Formula & Functional & Remark & per-path rate constant for hopping in the direction with the second-lowest barrier at 25 °C [s⁻¹] & per-path rate constant for hopping in the direction with the second-lowest barrier at 100 °C [s⁻¹] & per-path rate constant for hopping in the direction with the second-lowest barrier at 250 °C [s⁻¹] & per-path rate constant for hopping in the direction with the second-lowest barrier at 400 °C [s⁻¹] \\
\hline
Ti adatom on W(211) & transition-state theory on r²SCAN+rVV10 with PBEsol's prefactor & this method missed its lab check on barriers; the program warned about an electronic state; the slab's magnetism may be an artefact & 2.5e-26 & 1.3e-18 & 8.6e-10 & 6.6e-05 \\
Pb adatom on bare AlN(10-10) & transition-state theory on HSE06//r²SCAN+rVV10 with r²SCAN+rVV10's prefactor & the same calculation in r2SCAN+rVV10 missed its lab check on barriers; assumes that the spin changes freely along the path & 2.3e-07 & 0.0018 & 47 & 13000 \\